Simulation summary

| compound | space group | system | method | remark | result |
|---|---|---|---|---|---|
| dissociative electron attachment channel of gaseous Y(tBu)Cl2 that releases the tert-butyl anion and leaves neutral YCl2 | - | - | CCSD(T)//ωB97X-D3(BJ) | not checked against measurements | thermochemical threshold at 0 K 2.61 eV |
| baddeleyite (O2Zr) | - | Ba replacing Zr (BaZr), net magnetization 0 μB (q = 0), 1 μB (q = -1) | DD-r2SCAN | one charge is never the lowest (negative U) | configuration-coordinate difference ΔQ between the q = 0 and q = -1 equilibrium geometries 4.00 amu^½ Å; max. atomic displacement, 0/-1 0.45 Å |
| cubic MgO (magnesium oxide) | Fm-3m, No. 225 | As replacing Mg (AsMg), 1 × 10²⁰ cm⁻³ neutral defects, each with 1 unpaired spin | r2SCAN + T-matrix and Boltzmann transport | this method missed its lab check; leaves out scattering by the defect's spin or reorientation | lattice thermal conductivity at room temperature with defect scattering from the mass difference only 45.2 W/m·K; lattice thermal conductivity at room temperature with defect scattering from force-constant changes only 37.6 W/m·K |
| clean W(110) | - | C atom (bonded to H, N and 2 C; one of 2 alike) of intact adsorbed SiH3(NiPr2), at a coverage of 0.88/nm² | RPBE ΔSCF on r2SCAN+rVV10 geometries | not checked against measurements; partly dissociated, with a bond stretched by over 18%; at best metastable, as a reacted form is lower; the hole is probably overscreened in this small cell; a charge-transfer final state, so the main line may lie higher | core-level C 1s binding-energy shift (relative to C bonded to H, N and 2 C in gaseous SiH3(NiPr2), after adding the adsorbate-free surface's work function) -0.81 eV |
| gaseous Co(CO)(NO)(py) | - | name: carbonyl(nitrosyl)(pyridine)cobalt | ωB97X-D3(BJ) | - | ZPE correction 2.895 eV |
| reaction Ru(C2H5)Cp(CO)2* → Ru(cyclo[CCHCHCHCH])(C2H5)(CO)2* + H* on Ru(10-15) precovered with 1.8 (Cp) per nm² | - | slab area 1.69 × 10⁻¹⁴ cm² per cell | RPBE//rev-vdW-DF2 | it binds differently on the clean surface | transition-state destabilization relative to the clean surface, both energies referenced to the gas (positive = less stable) 0.77 eV |
| clean C54-TiSi2(001) | - | surface Ti atom (bonded to 7 Si, and to N of the adsorbate; 0.1 Å above the adsorbate-free surface's top heavy atom; one of 2 alike) beside intact adsorbed Zr(NMe2)4, at a coverage of 0.64/nm² | r2SCAN+rVV10 | the thin slab distorts; the surface is metastable, as it has a lower form; a bond of the surface opens | length of the shortest titanium–silicon bond 2.60 Å; longest Ti–Si bond length 2.83 Å; surface–adsorbate Ti–N bond length 2.18 Å |
| α-quartz O2Si | P3_221, No. 154 | Na-N pair (Na_i–N_O), defect charge +1, electron spin 1/2, point symmetry ~C1 | DFT-HSE06 | - | sum of N atomic spin populations 0.88 electrons; sum of Na atomic spin populations 0.00 electrons; sum of O atomic spin populations 0.11 electrons; sum of Si atomic spin populations 0.01 electrons |